Calculated properties

Crystal & Symmetry & Theory & Energy of formation [eV per atom] \\
\hline
Sn4As2Se & P-3m1 & r2SCAN+rVV10 & -0.17 \\
MoTeSe & Cm & r2SCAN+rVV10 & -0.52 \\
Mg₂ZrO₃ & R-3 & r²SCAN & -2.79 \\
Li4IrO4 & I4/m & r²SCAN & -1.68 \\